Q: What does DFT-PBE give for DyPt2AlSi (space group P4/nmm)?
A: The average volume per atom is 17.9 Å^3/atom.